Task: estimate the r2SCAN+rVV10 result for (2,4-dimethylpentadienyl)(ethylcyclopentadienyl)ruthenium adsorbed on bare TiN(100) (1.16 nm² cell).
Answer: shortest distance from the molecule's H to the surface's Ti 2.20 Å and Bader charge of the adsorbate -0.08 e

Q: What does r2SCAN+rVV10 give for tricarbonyl(trimethylenemethane)ruthenium adsorbed on a full inhibitor layer of 3-hexyne (bound by hexyne + H* → C6H11*; 2.7 per nm²), less one molecule per cell, on amorphous TiO2 with 4.1×10¹⁴ OH/cm² (supercell area of 1.46 nm²) (remark: one patch of a glass that a learned potential made)?
A: The shortest distance from the molecule's H to the surface's Ti is 3.23 Å, the height of the precursor's Ru relative to the undisturbed layer's topmost non-H atom is 0.1 Å and the Bader charge of the adsorbate is -0.01 e.